DFT results

HSE06@PBE gives BaO$_2$ (barium oxide) [Pnma] a computed band gap of 5.23 eV.
DFT (PBEsol) predicts that the La-Fe-Ni compound LaFeNi$_4$ [P-6m2] has a computed band gap of 0.00 eV.
GFN1-xTB (tight binding) gives CSi2 [P-3m1] (-0.75% uniaxial strain along [11-20]) (remark: doubtful: it relaxed to a cell whose proportions differ from the given one's by over 8%) a computed band gap of 0.00 eV.
HSE06@PBE gives rhombohedral MoS$_2$ ((0001) plane strained biaxially by +0.75%) a computed band gap of 1.21 eV.
PBE+SOC predicts that the Ir-Cu-Al compound IrCuAl [C2/m] (at a pressure of 8 GPa) has a computed band gap of 0.00 eV.
PBE+D3(BJ) gives AuGaTe$_2$ (gold gallium telluride) [P-6m2] a computed band gap of 0.00 eV.
DFT (PBE) gives GeSi$_4$C$_4$Sn [R3m] (+1.6% biaxial strain in (0001), no Poisson relaxation) a computed band gap of 0.00 eV.
HSE06@PBE predicts that BAsO$_4$ [P2$_1$] (at a pressure of 15 GPa) has a computed band gap of 6.18 eV.
DFT (r2SCAN) predicts that PtSb [Fm-3m] has a computed band gap of 0.00 eV. Measurements on PtSb (B8_1, P63/mmc) find a band gap of 0 eV (a metal, no gap).
PBE+D3(BJ) gives Nb$_3$Se$_2$Te$_4$ [P3m1] a computed band gap of 0.00 eV.
HSE06@PBE predicts that GaZrTaO$_6$ (gallium zirconium tantalum oxide) [P4$_2$nm] (at a pressure of 7.5 GPa) has a computed band gap of 4.37 eV.
hybrid DFT (HSE06) predicts that BaPbTi$_2$O$_6$ (barium lead titanium oxide) [P4mm] (at the lattice parameters of SrPbTi$_2$O$_6$) has a computed band gap of 2.65 eV.